## Ga4Al3In3P4Sb6 (space group #8), at 6 gigapascals
HSE06 results
a: 33.90 angstrom
unit-cell parameter b: 4.119 angstrom
lattice parameter c: 7.126 angstrom
volumetric mass density: 5.216 g cm⁻³
mean nearest-neighbour distance: 2.444 angstrom
shortest Ga–neighbor distance in the first coordination shell: 2.317 angstrom

## Fe3Pd2Ni (space group C2/m), at 9 GPa
r2SCAN results
N(E) within ~0.2 eV of EF: 0.559 states/eV per atom
electron spin polarization in an energy window around EF: -59.17 %
maximum site-projected spin moment: 3.017 Bohr magnetons

## intermetallic Ti4RuAu (space group #123), uniaxial ε_[001] = +3.6%, ε⊥ = 0
r2SCAN results
mean nearest-neighbour distance: 2.769 angstrom
shortest Ru–neighbor distance in the first coordination shell: 2.661 angstrom
largest Ru–ligand distance in the first coordination shell: 2.661 angstrom

## C4H6O2Te2 (space group #2)
r2SCAN+D4 results
remark: without LO-TO splitting
ω_max(Γ): 3152 cm⁻¹

## Rb2PbTe2 (space group Ibam), +1.5% biaxial strain in the (001) plane, other dimensions held
ωB97X results
theoretical energy band gap: 5.38 eV

## LuS2 (lutetium sulfide) (space group #12)
MACE-MPA-0 (machine-learned potential) results
incompressibility: 79 GPa

## silicon tetrachloride (space group #217), at 0.5 gigapascals
HSE06+D3 results
theoretical minimum vertical band gap: 7.564 eV
hole eff. mass (directional harmonic avg.): 2.100 m0

## hcp gadolinium
HSE03 results
theoretical energy band gap: 0.00 eV
experiment: band gap = 0 eV (α, a metal, no gap)